Simulation summary

## α-cristobalite SiO2(101) with 4.9 single Si-OH groups per nm², reaction Hf-O-H* + TiCl4 → Hf-O-TiCl3* + HCl (next cycle's ligand exchange; following O-H* + HfCl4 → O-HfCl3* + HCl and then O-HfCl3* + H2O → O-HfCl2(OH)* + HCl and then O-HfCl2(OH)* + H2O → O-HfCl(OH)2* + HCl and then O-HfCl(OH)2* + H2O → O-Hf(OH)3* + HCl; the grafted Hf is bonded to one O and one OH of the surface), 1.63 nm² surface cell
rev-vdW-DF2//r2SCAN+rVV10 results
remark: not checked against measurements
reaction energy at the most stable site found, from separated reactants to separated products: -0.31 eV

## surface dissociation step C2H4(ad) → 2 CH2(ad) on cobalt(0001)
rev-vdW-DF2 results
remark: not checked against measurements
reaction energy with each species adsorbed separately: 0.48 eV

## decomposition SiHI* → SiH* + I* over Si-terminated PtSi(011), indexed with b < a < c
optB88-vdW//rev-vdW-DF2 results
remark: not checked against measurements
reaction energy with each species adsorbed separately: -0.37 eV

## scission of surface-bound Al(CH3)Cl2 into surface-bound AlCl2 and CH3 on Mo(111)
r2SCAN+rVV10//rev-vdW-DF2 results
remark: this method puts whole depositions too far uphill
reaction energy with each species adsorbed separately: 0.12 eV